We ran DFT (PBE) on CdZnSeTe in Pmm2 (-0.8% biaxial strain in the (100) plane) and found that its total energy per atom referenced to zero strain is 1.125 meV atom⁻¹ and its average in-plane stress (tensile positive) is -0.643 GPa.

When Cd3ZnSe4 in P3m1 (+4.5% shear strain between [11-20] and [1-100]) is calculated with Stillinger-Weber (force field), the total energy per atom referenced to zero strain is 5.502 meV atom⁻¹ and the stress in shear is 1.479 GPa.

When hexagonal MgS (magnesium sulfide) in #186 (-2% (0001) biaxial strain) is calculated with DFT (PBEsol), the total energy per atom referenced to zero strain is 5.706 meV atom⁻¹ and the average in-plane stress (tensile positive) is -2.064 GPa.

When tetragonal gallium aluminum phosphide Ga2AlP3 in #119 (+0.75% (001) biaxial strain) is calculated with MACE-MPA-0 (machine-learned potential), the total energy per atom referenced to zero strain is 0.851 meV atom⁻¹ and the average in-plane stress (tensile positive) is 0.869 GPa.

When VAu4 in I4/m (+1.2% biaxial strain in the (110) plane) is calculated with SevenNet-l3i5 (machine-learned potential), the total energy per atom referenced to zero strain is 1.566 meV atom⁻¹ and the average in-plane stress (tensile positive) is 1.224 GPa.

When stannite-type SnHgCu2Se4 (shear strain of +2.25% between the [001] and [110] directions) is calculated with DFT (PBE), the total energy per atom referenced to zero strain is 1.160 meV atom⁻¹ and the stress in shear is 0.636 GPa.

We ran DFT (PBE) on GaVC2 in P3m1 (-2.25% uniaxial strain along [0001]) (remark: doubtful) and found that its total energy per atom referenced to zero strain is 4.248 meV atom⁻¹.

When orthorhombic intermetallic ScHf2Nb in #25 ((001) plane strained biaxially by +1.5%, remaining dimensions unchanged) is calculated with MACE-MPA-0 (machine-learned potential), the total energy per atom referenced to zero strain is 7.483 meV atom⁻¹ and the average in-plane stress (tensile positive) is 3.569 GPa.

When rhombohedral cesium lanthanum sulfide CsLaS2 in #166 (shear strain of +3% between the [0001] and [1-100] directions) is calculated with PET-MAD-S 1.6 (machine-learned potential), the total energy per atom referenced to zero strain is 2.151 meV atom⁻¹ and the stress in shear is 0.717 GPa.

When orthorhombic AlGaPAs in #25 ((001) plane strained biaxially by +1%, remaining dimensions unchanged) is calculated with DFT (PBEsol), the total energy per atom referenced to zero strain is 2.223 meV atom⁻¹ and the average in-plane stress (tensile positive) is 1.701 GPa.

When orthorhombic TlGaSe2 (thallium gallium diselenide) in #23 (uniaxially strained by +2% along [010]) is calculated with PET-OMat-S (machine-learned potential), the total energy per atom referenced to zero strain is 0.956 meV atom⁻¹ and the tension-positive uniaxial stress is 0.538 GPa.

When cubic strontium titanate (shear strain of +2.25% between the [110] and [001] directions) is calculated with CHGNet 0.3.0 (machine-learned potential), the total energy per atom referenced to zero strain is 1.665 meV atom⁻¹ and the stress in shear is 1.934 GPa.

When SnWO5 in Pm (+2.4% uniaxial strain along [100]) is calculated with SevenNet-0 (machine-learned potential), the total energy per atom referenced to zero strain is 4.080 meV atom⁻¹ and the tension-positive uniaxial stress is 3.613 GPa.

We ran PET-MAD-S 1.6 (machine-learned potential) on HfZrGe2O8 in P2 (+1% biaxial strain in the (100) plane, other dimensions held) and found that its total energy per atom referenced to zero strain is 3.071 meV atom⁻¹ and its average in-plane stress (tensile positive) is 3.960 GPa.

We ran MACE-MPA-0 (machine-learned potential) on BaSrCu2O4 in Amm2 (-1.6% uniaxial strain along [100]) and found that its total energy per atom referenced to zero strain is 1.909 meV atom⁻¹ and its tension-positive uniaxial stress is -2.425 GPa.

We ran PET-MAD-S 1.6+D3(BJ) (machine-learned potential) on monoclinic cadmium mercury sulfide CdHg2S3 in #8 (-2% (100) biaxial strain) and found that its total energy per atom referenced to zero strain is 5.042 meV atom⁻¹ and its average in-plane stress (tensile positive) is -1.551 GPa.

We ran PET-MAD-S 1.6 (machine-learned potential) on ZrTa4W3C8 in R3m (-2.4% biaxial strain in the (0001) plane, other dimensions held) and found that its total energy per atom referenced to zero strain is 25.97 meV atom⁻¹ and its average in-plane stress (tensile positive) is -16.29 GPa.

When Ba2ZrTiO6 in P4/mmm (+1.5% biaxial strain in the (001) plane) is calculated with DFT (PBEsol), the total energy per atom referenced to zero strain is 6.172 meV atom⁻¹ and the average in-plane stress (tensile positive) is 4.911 GPa.

We ran SevenNet-l3i5 (machine-learned potential) on an isolated sheet of vanadium tin sulfide VSn2S6 (+1% in-plane biaxial strain) and found that its total energy per atom referenced to zero strain is 1.820 meV atom⁻¹ and its average in-plane stress (tensile positive) is 0.758 N/m.

When rhombohedral Nb2Li16N8O in #148 (-0.75% (11-20) biaxial strain) is calculated with DFT (PBE), the total energy per atom referenced to zero strain is 0.620 meV atom⁻¹ and the average in-plane stress (tensile positive) is -1.305 GPa.

When orthorhombic hafnium niobium oxide HfNbO4 in #59 (+1.5% (001) biaxial strain) is calculated with PET-OMAD-S (machine-learned potential), the total energy per atom referenced to zero strain is 8.303 meV atom⁻¹ and the average in-plane stress (tensile positive) is 8.250 GPa.

We ran PET-MAD-S 1.6 (machine-learned potential) on wurtzite aluminum nitride in #186 (uniaxially strained by +3% along [11-20]) and found that its total energy per atom referenced to zero strain is 9.216 meV atom⁻¹ and its tension-positive uniaxial stress is 9.218 GPa.

When chalcopyrite zinc germanium arsenide (-1% (110) biaxial strain) is calculated with PET-MAD-S 1.6 (machine-learned potential), the total energy per atom referenced to zero strain is 1.963 meV atom⁻¹ and the average in-plane stress (tensile positive) is -1.414 GPa.

We ran PET-OMAD-S (machine-learned potential) on trigonal ordered W0.5Mo0.5N in #156 (uniaxially strained by +3.6% along [11-20]) and found that its total energy per atom referenced to zero strain is 15.86 meV atom⁻¹ and its tension-positive uniaxial stress is 14.14 GPa.